Within rev-vdW-DF2, CH3N(CH2)CHCHN(CH2)CH3 adsorbed on Ni-terminated δ-Ni2Si(100) (axes b < a < c) (remark: this method missed its lab check) is found to have a formation energy (against CH4(g), NH3(g) and H2(g)) of 5.12 eV.
CH3C(O)2CHC(CH3)O* on Ir(111) was studied in RPBE//rev-vdW-DF2 (remark: the same calculation in rev-vdW-DF2 missed its lab check), where its formation energy (against CH4(g), H2O(g) and H2(g)) equals 7.53 eV.
CH3CH2CH2C/t-WSi2(112) (Si-terminated) was studied in RPBE//rev-vdW-DF2 (remark: the same calculation in rev-vdW-DF2 missed its lab check), where its formation energy (against CH4(g) and H2(g)) equals 3.68 eV.
Within optB88-vdW//rev-vdW-DF2, OH adsorbed on Si-terminated tetragonal MoSi2(112) (remark: the same calculation in rev-vdW-DF2 missed its lab check) is found to have a formation energy (against H2O(g) and H2(g)) of -1.40 eV.
Within RPBE//rev-vdW-DF2, SiHI adsorbed on the Si-terminated NiSi2(111) surface (remark: the same calculation in rev-vdW-DF2 missed its lab check; some starts fell apart, so it may be short-lived) is found to have a formation energy (against SiH4(g), HI(g) and H2(g)) of -0.59 eV.
Within HISS, the N_O defect in melt-quenched amorphous InGaZnO4 (quench rate: 270 K/ps) (nearest neighbors of the original O atom: Ga (1.88 Å), In (2.08 Å), Zn (2.28 Å), In (2.36 Å), E_F = E_C, vs. ½N2 and ½O2) (remark: a learned potential made the glass; not checked against measurements, and a related check on crystals missed; one site in one model; includes a lasting rearrangement of the glass) is found to have a formation energy (charge +1) of 6.63 eV.
Within optB88-vdW//rev-vdW-DF2, the CH2C(CH)N adsorbate on a Ni/Si-terminated NiSi(010) slab (bulk axes b < a < c) (remark: the same calculation in rev-vdW-DF2 missed its lab check) is found to have a formation energy (against CH4(g), NH3(g) and H2(g)) of 3.14 eV.
Within RPBE//rev-vdW-DF2, Ta(HF)(NH)F_ad on N-term. ε-TaN(10-11) (remark: the same calculation in rev-vdW-DF2 missed its lab check) is found to have a formation energy (against Ta(s), HF(g), NH3(g) and H2(g)) of -2.69 eV.
MoF on Mo(110) with 10.7 preadsorbed F atoms per nm² (surface cell area 1.12 nm²) was studied in rev-vdW-DF2 (remark: this method missed its lab check on clean surfaces; the layer rearranges into a higher form than its reference, and a lower one may exist; the layer has a lower arrangement that the search missed), where its formation energy (against Mo(s), HF(g) and H2(g)) equals 0.33 eV and its change in adsorption energy from the clean surface (positive if weaker) equals 0.66 eV.
Within DD-PBE0, interstitial F in amorphous In-Zn oxide (In:Zn = 5:1) (at a site where it rests at charge -1 as a fluoride ion, with F bonded to In at 2.16 Å, In at 2.40 Å, In at 2.47 Å, In at 2.50 Å, Fermi level at the conduction band minimum, against ½F2) (remark: a learned potential made the glass; not checked against measurements; one site in one model) is found to have a formation energy (charge -1) of -2.52 eV.
Within r²SCAN+rVV10//rev-vdW-DF2, Ti(HBr)(NH2)Br on the mixed nitrogen/titanium-terminated TiN (100) surface (remark: the same calculation in rev-vdW-DF2 missed its lab check; some starts fell apart, so it may be short-lived) is found to have a formation energy (against Ti(s), HBr(g), NH3(g) and H2(g)) of -3.70 eV.
one absorbed water molecule (undissociated or split into a hydroxyl pair) in an amorphous oxide with cation ratio In:Ga:Zn = 2:1:2 (mean over sites beside voids, Fermi level at the conduction band minimum, against water vapour) was studied in r2SCAN meta-GGA (remark: a learned potential made the glass; not checked against measurements, and a related check on crystals missed; without dispersion), where its formation energy (charge 0, as two hydroxyls) equals -0.98 eV and its formation energy (charge 0, as a whole molecule) equals -0.76 eV.
Cl on O's site in amorphous In-Ga oxide (In:Ga = 1:5) (at an O site originally bonded to Ga at 1.87 Å, Ga at 1.89 Å, In at 2.13 Å, Fermi level at the conduction band minimum, against ½Cl2 and ½O2) was studied in HISS (remark: a learned potential made the glass; not checked against measurements; one site in one model; includes a lasting rearrangement of the glass), where its formation energy (charge +1) equals 2.93 eV and its formation energy (charge -1) equals 2.94 eV.
CHNHC* on Ru(10-11) was studied in RPBE//rev-vdW-DF2 (remark: the same calculation in rev-vdW-DF2 missed its lab check), where its formation energy (against CH4(g), NH3(g) and H2(g)) equals 3.23 eV.
CHCN adsorbed on the Si-terminated CoSi2(111) surface was studied in RPBE//rev-vdW-DF2 (remark: the same calculation in rev-vdW-DF2 missed its lab check), where its formation energy (against CH4(g), NH3(g) and H2(g)) equals 4.35 eV.
Within rev-vdW-DF2, CHNH2 adsorbed on Al-terminated Al3Ta(110) (remark: this method missed its lab check) is found to have a formation energy (against CH4(g), NH3(g) and H2(g)) of 1.30 eV.
Within rev-vdW-DF2, adsorbed SiIN(CH3)2 on the silicon-terminated (210) surface of TiSi (indexed with b < c < a) (remark: this method missed its lab check) is found to have a formation energy (against CH4(g), NH3(g), SiH4(g), HI(g) and H2(g)) of -0.91 eV.
Within optB88-vdW//rev-vdW-DF2, MoCp adsorbed on Si-terminated Mo5Si3(110) (remark: the same calculation in rev-vdW-DF2 missed its lab check) is found to have a formation energy (against Mo(s), CH4(g) and H2(g)) of 4.22 eV.
CCHC on the Si/Ti-terminated C54 TiSi2(131) surface (a < b < c setting) was studied in optB88-vdW//rev-vdW-DF2 (remark: the same calculation in rev-vdW-DF2 missed its lab check), where its formation energy (against CH4(g) and H2(g)) equals 3.50 eV.
CH3C(O)CCCH2 adsorbate on Ru/Si-terminated RuSi(110) in the CsCl structure was studied in rev-vdW-DF2 (remark: this method missed its lab check), where its formation energy (against CH4(g), H2O(g) and H2(g)) equals 5.47 eV.
Within rev-vdW-DF2, CH3CH2CH2 adsorbed on RhSi(011) (MnP type, b < a < c setting) with Si termination (remark: this method missed its lab check) is found to have a formation energy (against CH4(g) and H2(g)) of 0.97 eV.
CCO adsorbed on Ni(111) was studied in RPBE//rev-vdW-DF2 (remark: the same calculation in rev-vdW-DF2 missed its lab check), where its formation energy (against CH4(g), H2O(g) and H2(g)) equals 3.63 eV.
Within DD-PBE0, F interstitial in amorphous In-Ga-O (In:Ga = 1:1) (site where it relaxes to a fluoride ion in charge state -1, d(F–In) = 2.17, 2.62 Å, d(F–Ga) = 2.24 Å, E_F = E_CBM, μ_F = ½E(F2)) (remark: a learned potential made the glass; not checked against measurements; one site in one model; includes a lasting rearrangement of the glass) is found to have a formation energy (charge -1) of -3.34 eV.
fluorine incorporated in place of oxygen in an amorphous oxide of In, Ga and Zn in the atomic ratio 1:4:1 (on a threefold O site with Ga neighbors at 1.90, 1.90 and 1.92 Å in the pristine host, Fermi energy at the conduction band edge, with respect to ½F2 and ½O2) was studied in HSE06 (relaxed in HSE06) (remark: a learned potential made the glass; not checked against measurements; one site in one model; may include the glass's own relaxation), where its formation energy (charge +1) equals 0.06 eV.
one absorbed water molecule (undissociated or split into a hydroxyl pair) in an amorphous oxide with cation ratio In:Ga:Zn = 10:1:1 (at a site beside a void where it rests at charge 0 as two hydroxyls, with O bonded to In at 2.26 Å, In at 2.32 Å, In at 2.33 Å, and O bonded to In at 2.15 Å, In at 2.18 Å, Fermi level at the conduction band minimum, against water vapour) was studied in HSE06 (relaxed in HSE06) (remark: a learned potential made the glass; not checked against measurements, and a related check on crystals missed; without dispersion; one site in one model), where its formation energy (charge 0) equals -1.22 eV.
Within r²SCAN+rVV10//rev-vdW-DF2, CH3CHI adsorbed on Cu(111) (remark: the same calculation in rev-vdW-DF2 missed its lab check) is found to have a formation energy (against CH4(g), HI(g) and H2(g)) of 1.35 eV.
Within RPBE//rev-vdW-DF2, Rh(211) with adsorbed SiH2OC(CF3)(CHC(CF3)(O)) (remark: the same calculation in rev-vdW-DF2 missed its lab check; some starts fell apart, so it may be short-lived) is found to have a formation energy (against H2O(g), CH4(g), SiH4(g), HF(g) and H2(g)) of 10.57 eV.
nitrogen vacancy near the interface of silicon (001) with Si4O5N2 (1.7 Å inside amorphous Si4O5N2 from interface 1, site with 3 bonds to Si, E_F set at E_V of Si, exchange with N2 molecules) was studied in HSE06 hybrid DFT (remark: one site in one model; a lower state of another sort isn't counted; not checked against measurements), where its formation energy (charge 0) equals 4.83 eV.
F on O's site in amorphous In-Zn oxide (In:Zn = 2:1) (at an O site originally bonded to Zn at 1.98 Å, In at 2.12 Å, In at 2.12 Å, In at 2.59 Å, Fermi level at the conduction band minimum, against ½F2 and ½O2) was studied in DD-PBE0 (remark: a learned potential made the glass; not checked against measurements; one site in one model), where its formation energy (charge +1) equals -1.31 eV.
cyclo[CCHCHCHCHCH] adsorbed on Al-terminated RuAl(100) precovered with 7.4 Al per nm² (surface cell area 1.07 nm²) was studied in optB88-vdW//rev-vdW-DF2 (remark: the same calculation in rev-vdW-DF2 missed its lab check on clean surfaces), where its formation energy (against CH4(g) and H2(g)) equals 5.88 eV and its change in adsorption energy from the clean surface (positive if weaker) equals -0.03 eV.
Within RPBE//rev-vdW-DF2, SiBrCl adsorbed on the Si-terminated NbSi2(10-12) surface (remark: the same calculation in rev-vdW-DF2 missed its lab check) is found to have a formation energy (against HCl(g), SiH4(g), HBr(g) and H2(g)) of -1.39 eV.
BBB adsorbed at the (011) face of IrSi with Si termination (axis convention b < a < c) was studied in RPBE//rev-vdW-DF2 (remark: the same calculation in rev-vdW-DF2 missed its lab check), where its formation energy (against BH3(g) and H2(g)) equals -1.08 eV.